Calculated properties

[PBEsol+D3(BJ)] Si3GeS4 (Cm) (remark: doubtful: it includes the strain energy of another functional's geometry): SiS–GeS mixing energy (Cmc21 endmembers as reference) = 2.361 meV atom⁻¹